Relaxed structures from a DFT study of these cases:
- tricarbonyl(trimethylenemethane)ruthenium adsorbed on a full inhibitor layer of (dimethylamino)trimethylsilane (bound by SiMe3(NMe2) → SiC3H9* + C2H6N*; 0.7 per nm²) on dried amorphous SiO2, with strained, exposed Si and 1.4 free OH per nm²
- the reaction O-H* + Ru(tmm)(CO)3 → O-Ru(CO)3(tmm·H)* (Ru(tmm)(CO)3 = tricarbonyl(trimethylenemethane)ruthenium) at a full inhibitor layer of (dimethylamino)trimethylsilane (bound by SiMe3(NMe2) → SiC3H9* + C2H6N*; 0.7 per nm²) on dried amorphous SiO2, with strained, exposed Si and 1.4 free OH per nm²
- the reaction Ru(tmm)(CO)3 → Ru(tmm)(CO)2* + CO (Ru(tmm)(CO)3 = tricarbonyl(trimethylenemethane)ruthenium) at a full inhibitor layer of (dimethylamino)trimethylsilane (bound by SiMe3(NMe2) → SiC3H9* + C2H6N*; 0.7 per nm²) on dried amorphous SiO2, with strained, exposed Si and 1.4 free OH per nm²
- the reaction [C2H6N]* + Ru(tmm)(CO)3 → [C2H6N]Ru(tmm)(CO)2* + CO (Ru(tmm)(CO)3 = tricarbonyl(trimethylenemethane)ruthenium) at a full inhibitor layer of (dimethylamino)trimethylsilane (bound by SiMe3(NMe2) → SiC3H9* + C2H6N*; 0.7 per nm²) on dried amorphous SiO2, with strained, exposed Si and 1.4 free OH per nm²

They can include metastable forms and reference structures, such as a clean host or a free molecule. Learned potentials proposed many of the starting structures, and made any amorphous part.

A slab (C12H29NO61RuSi30), relaxed in r2SCAN+rVV10 with the first 34 atoms held:
134
Lattice="12.0481 0 0 -0.1842 12.0409 0 0 0 27.5" pbc="T T F"
H 6.495 8.504 6
H 1.397 2.37 6.221
H 5.891 4.253 6.189
H 11.44 11.547 6.235
O 0.269 11.591 6.618
O 0.771 2.226 6.933
O 8.161 3.645 7.092
H 10.633 4.226 7.212
Si 6.606 3.958 7.436
Si 6.571 8.685 7.449
Si 0.771 0.764 7.654
O 7.192 10.182 7.743
H 2.94 4.14 7.884
Si 9.444 3.98 8.027
O 5.941 2.668 8.148
O 7.549 7.546 8.092
O 5.076 8.57 8.086
O 2.237 0.405 8.21
O 6.488 5.182 8.481
O 9.145 0.083 8.704
O 11.695 0.874 8.784
O 9.067 5.368 8.81
O 3.884 10.753 8.875
O 9.703 2.679 8.951
Si 7.654 6.183 8.968
Si 7.948 10.878 9
Si 3.326 0.06 9.347
Si 10.2 1.178 9.301
Si 4.285 9.267 9.312
O 8.806 9.659 9.647
O 2.968 8.441 9.835
O 6.863 11.426 10.101
O 5.329 9.28 10.562
O 2.308 11.819 10.685
Si 3.083 4.317 9.331
O 3.142 5.906 9.516
Si 5.37 2.488 9.632
O 4.47 1.153 9.663
O 4.428 3.729 10.011
O 1.861 3.624 10.13
O 7.347 6.397 10.549
O 6.675 2.561 10.565
Si 2.863 7.041 10.601
O 10.437 1.142 10.886
O 1.395 6.77 11.238
Si 9.077 9.46 11.259
O 11.794 3.378 11.486
Si 1.357 3.363 11.644
O 10.52 10.07 11.591
O 9.132 3.246 11.672
O 4.06 7.144 11.699
Si 7.098 11.575 11.729
Si 7.721 2.44 11.761
Si 10.542 2.44 11.846
O 8.966 7.939 11.793
O 8.141 0.885 11.9
Si 7.676 6.967 12.028
Si 5.006 8.449 11.975
Si 1.925 0.315 12.084
O 7.981 10.291 12.122
O 1.949 1.946 12.193
O 0.215 11.897 12.24
O 6.405 7.863 12.55
O 1.784 4.605 12.628
Si 1.171 6.122 12.714
Si 11.336 10.72 12.814
O 5.918 11.738 12.843
O 4.212 9.419 13.009
O 6.998 2.86 13.116
O 7.998 5.826 13.137
O 2.592 11.596 13.213
O 10.814 1.946 13.346
O 11.697 6.015 13.275
O 0.222 9.526 13.362
O 1.85 7.256 13.679
O 10.353 11.412 13.934
Si 3.369 10.413 13.994
Si 1.063 8.54 14.33
Si 10.306 0.9 14.469
Si 5.847 11.887 14.506
Si 7.522 2.376 14.578
O 8.775 1.337 14.73
Si 8.272 5.408 14.709
H 8.542 8.504 14.66
H 1.104 0.628 14.816
Si 11.355 6.303 14.856
O 2.289 9.507 14.857
O 4.392 11.267 14.922
O 6.258 1.401 14.994
H 0.267 2.868 14.98
O 8.081 3.82 15.124
O 9.788 5.938 15.053
H 5.32 8.207 15.104
O 11.914 7.829 15.221
O 6.944 10.969 15.22
H 6.961 7.024 15.532
C 0.57 0.372 15.737
O 7.186 6.102 15.674
C 8.64 8.877 15.684
H 9.415 9.645 15.656
O 0.221 5.312 15.761
H 0.163 11.349 15.752
N 11.368 1.166 15.866
C 11.756 2.6 15.878
H 10.867 3.223 15.951
C 5.535 8.596 16.102
Si 7.062 9.676 16.25
H 8.99 8.073 16.328
H 4.674 9.194 16.41
H 1.219 0.597 16.582
H 0.338 2.789 16.743
H 0.342 5.601 16.67
H 5.581 7.754 16.796
C 8.683 1.021 17.606
O 7.567 1.317 17.582
C 10.505 10.909 17.867
Ru 10.503 0.737 17.957
O 10.645 9.772 18.015
C 7.088 10.158 18.044
C 10.696 6.485 18.29
H 6.211 10.762 18.292
H 7.973 10.705 18.358
H 11.32 3.457 18.463
H 7.035 9.24 18.636
H 1.068 1.74 18.671
O 9.739 6.729 18.825
C 10.646 2.759 18.945
C 0.342 1.084 19.141
H 9.694 3.168 19.265
H 0.751 0.202 19.619
C 11.196 1.661 19.672
C 10.22 0.706 20.117
H 9.255 1.068 20.448
H 10.381 11.837 20.594

A slab (C11H29NO60RuSi30), relaxed in r2SCAN+rVV10 with the first 34 atoms held:
132
Lattice="12.0481 0 0 -0.1842 12.0409 0 0 0 27.5" pbc="T T F"
H 6.495 8.504 6
H 1.397 2.37 6.221
H 5.891 4.253 6.189
H 11.44 11.547 6.235
O 0.269 11.591 6.618
O 0.771 2.226 6.933
O 8.161 3.645 7.092
H 10.633 4.226 7.212
Si 6.606 3.958 7.436
Si 6.571 8.685 7.449
Si 0.771 0.764 7.654
O 7.192 10.182 7.743
H 2.94 4.14 7.884
Si 9.444 3.98 8.027
O 5.941 2.668 8.148
O 7.549 7.546 8.092
O 5.076 8.57 8.086
O 2.237 0.405 8.21
O 6.488 5.182 8.481
O 9.145 0.083 8.704
O 11.695 0.874 8.784
O 9.067 5.368 8.81
O 3.884 10.753 8.875
O 9.703 2.679 8.951
Si 7.654 6.183 8.968
Si 7.948 10.878 9
Si 3.326 0.06 9.347
Si 10.2 1.178 9.301
Si 4.285 9.267 9.312
O 8.806 9.659 9.647
O 2.968 8.441 9.835
O 6.863 11.426 10.101
O 5.329 9.28 10.562
O 2.308 11.819 10.685
Si 3.08 4.316 9.332
O 3.135 5.905 9.521
Si 5.37 2.489 9.632
O 4.469 1.154 9.663
O 4.425 3.729 10.011
O 1.858 3.626 10.134
O 7.349 6.396 10.55
O 6.672 2.561 10.568
Si 2.862 7.043 10.604
O 10.437 1.14 10.887
O 1.393 6.782 11.243
Si 9.077 9.46 11.259
O 11.787 3.379 11.486
Si 1.348 3.364 11.645
O 10.521 10.069 11.59
O 9.129 3.243 11.674
O 4.061 7.144 11.7
Si 7.098 11.574 11.727
Si 7.718 2.438 11.765
Si 10.538 2.436 11.848
O 8.968 7.939 11.794
O 8.141 0.883 11.9
Si 7.679 6.965 12.03
Si 5.01 8.448 11.974
Si 1.927 0.316 12.085
O 7.981 10.29 12.121
O 1.943 1.948 12.195
O 0.22 11.89 12.246
O 1.766 4.609 12.633
O 6.407 7.861 12.55
Si 1.16 6.13 12.715
Si 11.335 10.715 12.815
O 5.91 11.739 12.832
O 4.216 9.417 13.009
O 6.996 2.854 13.121
O 8.003 5.825 13.138
O 2.601 11.6 13.213
O 10.814 1.941 13.347
O 11.689 6.046 13.285
O 0.217 9.514 13.363
O 1.858 7.246 13.693
O 10.35 11.407 13.932
Si 3.377 10.415 13.992
Si 1.072 8.542 14.329
Si 10.309 0.895 14.472
Si 5.853 11.881 14.495
Si 7.524 2.37 14.584
O 8.779 1.333 14.729
Si 8.274 5.403 14.71
H 8.591 8.503 14.77
H 1.092 0.455 14.868
H 0.373 2.774 14.938
Si 11.351 6.312 14.877
O 2.295 9.511 14.853
O 4.4 11.263 14.923
O 6.261 1.391 14.994
O 8.08 3.817 15.124
O 9.794 5.922 15.056
H 5.351 8.201 15.132
O -0.1 7.824 15.246
O 6.958 10.952 15.181
H 6.98 7.031 15.535
O 7.189 6.105 15.669
C 0.53 0.277 15.791
C 11.841 2.56 15.839
O 0.148 5.318 15.85
C 8.655 8.89 15.793
H 9.442 9.646 15.783
N 11.378 1.149 15.866
H 10.984 3.227 15.885
H 0.057 11.271 15.85
C 5.551 8.603 16.128
H 0.891 5.72 16.303
Si 7.059 9.709 16.275
H 4.676 9.186 16.424
H 8.969 8.09 16.462
H 1.18 0.501 16.636
H 0.419 2.746 16.707
H 5.611 7.767 16.83
C 8.676 1.19 17.61
O 7.569 1.516 17.555
Ru 10.481 0.865 17.986
C 7.012 10.304 18.033
C 10.42 11.028 17.988
O 10.52 9.896 18.191
H 6.126 10.924 18.196
H 11.378 3.583 18.346
H 7.883 10.875 18.342
H 1.08 1.807 18.661
H 6.932 9.434 18.693
C 10.69 2.932 18.871
C 0.327 1.205 19.16
H 9.751 3.383 19.166
H 0.7 0.337 19.691
C 11.202 1.854 19.652
C 10.191 0.958 20.141
H 9.238 1.372 20.448
H 10.499 0.062 20.665
